Simulation summary

When the (100) CdZn2Te3 surface [I-4m2, #119] (d_slab = 11.0 Å) is calculated with HSE06@PBE, the calculated Eg^dir is 2.304 eV.
We ran HSE06@PBE on the (110) surface of BeZnO2 [I-42d] (6.1 Å film) and found that its calculated Eg^dir is 4.666 eV.
We ran HSE06@PBE on HfSSe [C2/m] and found that its calculated Eg^dir is 1.437 eV.
When the (11-20) Al5P3N2 surface [R3m, #160] (d_slab = 5.4 Å) is calculated with HSE06 hybrid DFT, the calculated Eg^dir is 1.415 eV.